Calculated properties

| Formula | Symmetry | System | Method | Result |
|---|---|---|---|---|
| Ba7BiCu4Ir4O24 | P-1 | - | r2SCAN+U | crystal density 8.00 g cm⁻³; formation energy with respect to competing phases 25 meV per atom |
| rhombohedral Cr4ZrN5 | R-3m, rhombohedral | point defect H(i) | DFT (r2SCAN) | binding energy of a single interstitial H atom -2.16 eV; ΔV on adding one H atom 3.4 Å3; change in total magnetic moment of the cell on adding one H atom 0.39 μ_B |